First-principles data

Formula  Space group  Theory  N(E_F) [per eV per atom]
hexagonal close-packed Na  -  r²SCAN  0.46
Sn₃Pt₄CaBa₂  P4̄m2, no. 115  r²SCAN  0.61
ScAuGa2  Cmcm  r²SCAN  0.40
YMg14Hf  Amm2  r²SCAN  0.53